Simulation summary

monoclinic RbYTe2O8 (space group C2/c); r2SCAN; ΔH_f: -1.86 eV per atom
tetragonal Pd4PtAgAu2 (space group P4/mmm); r2SCAN; ΔH_f: -0.06 eV per atom
monoclinic Mg4Cu2Ga5 (space group P2/m); r2SCAN; ΔH_f: -0.12 eV per atom
tetragonal Ca2Ni4Ge3Sb (space group P-4m2); r2SCAN; ΔH_f: -0.50 eV per atom
CoGaCrO4 (space group P4122); r²SCAN+U; ΔH_f: -2.02 eV per atom
rhombohedral Cs3Pu2Cl9 (space group R-3c); r²SCAN+U; ΔH_f: -2.41 eV per atom
hexagonal Au2Bi3 (space group P63/mmc); r²SCAN+rVV10; ΔH_f: 0.03 eV per atom
SrLaPd2P2 (space group P63/mmc); r2SCAN; ΔH_f: -1.29 eV per atom
Cs3Nd2ErSe6 (space group C2/m); r²SCAN+rVV10; ΔH_f: -2.03 eV per atom
rhombohedral Ca3YPt8 (space group R3m); r2SCAN; ΔH_f: -1.06 eV per atom
orthorhombic Hf7Co2Bi2 (space group Imm2); r2SCAN; ΔH_f: -0.23 eV per atom
tetragonal YPd2Al2 (space group P4/nmm); r2SCAN; ΔH_f: -0.90 eV per atom
orthorhombic LiNb3Cl8 (space group Cmce); r2SCAN; ΔH_f: -1.63 eV per atom
rhombohedral RhIr(BO3)2 (space group R-3); r2SCAN; ΔH_f: -1.68 eV per atom
cubic Au4InSn12 (space group Im-3); r2SCAN; ΔH_f: -0.03 eV per atom
tetragonal Rb2TiCl4 (space group I4/mmm); r²SCAN+U+rVV10; ΔH_f: -2.11 eV per atom [experiment: Rb2TiCl4 (phase not stated): formation enthalpy -353.5 kcal/mol]